First-principles data

Formula  Space group  Theory  Result
Ta<sub>4</sub>Mo<sub>3</sub>  I4mm  EAM (force field)  arithmetic mean of the Voigt and Reuss shear moduli 84.48 GPa; E<sub>VRH</sub> 224.3 GPa; ΔE relative to C2/m 30.47 meV atom⁻¹; Poisson's ratio from the Hill-averaged bulk and shear moduli 0.327; polycrystalline P-wave velocity 4.809 km s⁻¹; transverse elastic wave velocity in the polycrystal 2.437 km s⁻¹
BeHg<sub>4</sub>Te<sub>5</sub>  I-4  HSEsol  theoretical smallest valence-to-conduction band gap at the same k-point 0.537 eV
CoNi<sub>3</sub>GeSi<sub>3</sub>  R3  r2SCAN+rVV10  DOS within ~0.2 eV of E<sub>F</sub> 0.303 states/eV per atom
Nb<sub>3</sub>Ru<sub>4</sub>Zn  R-3m  HSE06  formation energy from the elements -0.50 eV atom⁻¹